* monoclinic HfO₂ (P2₁/c), S_O–S_O complex, charge +1, spin 1/2, on the O site with 3 Hf at a mean 2.08 Å and the O site with 3 Hf at a mean 2.08 Å, about C1 symmetry, nucleus: O with 4 Hf at 2.14 to 2.26 Å, 2.97 Å from the atom with the most spin: DD-PBE0 on HSE06 geometries (remark: this charge is never the stable one) ¹⁷O Fermi contact term -9.50 MHz, electron–nuclear dipolar coupling constant T for ¹⁷O (A∥ = A_iso + 2T) -2.50 MHz, integrated spin magnetization in the atom's Voronoi volume 0.019 electrons